Calculated properties

Calculations on monoclinic MgCuP4O12 in No. 15 with r2SCAN yield a gravimetric heat capacity at constant volume (298 K) of 0.699 J/g·K. With r2SCAN, we obtain for rhombohedral KAlC2O6 in No. 148 a gravimetric heat capacity at constant volume (298 K) of 0.800 J/g·K.